r2SCAN with HSE06 band edges run on ilmenite-type VCuO3 (R-3, no. 148), vacancy on the copper sublattice, in the growth limit that most favours this defect finished: formation energy ΔE_f with the Fermi level at the center of the bandgap = 0.42 eV